Calculated properties

| crystal | case | method | remark | result |
|---|---|---|---|---|
| SiO2 on Si(001) under 1.5% biaxial tensile strain | Si atom (bonded to 1 H at 1.60 Å and 3 Si at 2.35 to 2.36 Å; bonded to the added H; 8.5 Å into the Si from the other interface) at interstitial H (charge +1; 8.2 Å into the Si from the interface) in a stack | HSE06 ΔSCF | atoms' shifts narrowly missed their lab check; one small model of the interface; the frozen core made Si's shifts 12% too large in test molecules | XPS binding-energy shift of Si 2p from the same atom's defect-free value 1.09 eV |
| 4H-SiC(11-20)/SiO2 interface structure | Si atom (bonded to 1 H at 1.46 Å, 2 O at 1.63 to 1.64 Å and 1 C at 1.88 Å; 1.7 Å from the defect's centre; 0.7 Å into the amorphous SiO2 from the interface) at an O vacancy (charge +2; 1.7 Å into the amorphous SiO2 from the interface) in a stack | HSE06 ΔSCF | atoms' shifts narrowly missed their lab check; one small model of the interface; a bond of the stack has broken; the frozen core made Si's shifts 12% too large in test molecules; includes this model's interface dipole | Si 2p binding energy minus its average over interior sites of the 4H-SiC without the defect 2.21 eV |